formula; space group; method; heat of formation [eV atom⁻¹]
AsCl3; P212121; r²SCAN+D4; -0.89
Tm2Ag5In; R-3m; PBE; -0.29